Simulation summary

LiScPb2O6 (R3), uniaxially strained by +1.6% along [11-20] / DFT (PBEsol) (remark: without LO-TO splitting) / highest Γ-point phonon frequency: 565 cm^-1
La2Cu2Zn (Immm) / PET-OMat-S (machine-learned potential) (remark: without LO-TO splitting) / highest Γ-point phonon frequency: 172 cm^-1